crystal	space group	case	theory	remark	formation enthalpy [eV]
GaY₃N	Pm3̄m	neutral Ga-site vacancy, 40-atom supercell, elemental reference states	revTPSS	doubtful: it includes the strain energy of another functional's geometry	4.41